Calculated properties

| compound | symmetry | case | theory | remark | γ_surf [J m-2] |
|---|---|---|---|---|---|
| (11-20)-oriented Cd2SSe surface | P3m1 | 6.4 Å thick film | revPBE+D3(BJ) | doubtful: it includes the strain energy of another functional's geometry | 0.53 |
| Ru | Fm-3m | (311) surface, 11.5 Å film | optB88-vdW | doubtful: it includes the strain energy of another functional's geometry | 3.12 |
| (11-20)-oriented CdHgBe2S4 surface | P3m1 | 9.3 Å thick film | DFT-PBEsol | - | 0.11 |
| CoAl7 | P2/m | (110) surface, 7.2 Å film | MEAM (force field) | - | 0.79 |
| (100)-oriented SbVTe4 surface | Pmn2_1 | 5.4 Å thick film | DFT-PBE | doubtful: it includes the strain energy of another functional's geometry | 0.11 |
| PdAuCuSn2 | P3m1 | (11-20) surface, 4.4 Å film | DFT-r2SCAN | - | 0.69 |
| (11-20)-oriented Mg3HgSTe3 surface | P3m1 | 4.5 Å thick film | PET-MAD-S 1.6 (machine-learned potential) | - | 0.25 |
| vacancy-ordered double perovskite Cs2MoCl6 | Fm-3m | (111) surface, 6.1 Å film | DFT-PBE | - | 0.06 |
| (11-20)-oriented Ba2N surface | R-3m | 3.9 Å thick film | MACE-MPA-0 (machine-learned potential) | - | 0.09 |
| (100)-oriented In2AlAs2Sb surface | Imm2 | 4.3 Å thick film | SevenNet-l3i5+D3(BJ) (machine-learned potential) | - | 0.57 |
| (0001)-oriented FeCo2 surface | P-3m1 | 12.3 Å thick film | PET-OMat-S (machine-learned potential) | - | 2.12 |
| (010)-oriented WMo surface | Cmme | 8.9 Å thick film | PET-OMAD-S (machine-learned potential) | - | 3.23 |
| (001)-oriented Sc2AlN3 surface | Immm | 9.2 Å thick film | DFT-PBE | - | 2.51 |
| (110)-oriented AlAs surface | - | 8.1 Å thick film | r²SCAN+rVV10 | doubtful: it includes the strain energy of another functional's geometry | 0.96 |
| (001)-oriented GeSb surface | Fm-3m | 5.7 Å thick film | optB88-vdW | doubtful: it includes the strain energy of another functional's geometry | 0.28 |
| (110)-oriented MgNi2Ga surface | Fm-3m | 8.3 Å thick film | DFT-r2SCAN | - | 1.30 |